Computed values

According to LDA, NbMo2C (space group Cmcm) (on the lattice of NbV2C) has an electronic density of states near the Fermi level (within about 0.2 eV) of 0.542 states/eV per atom.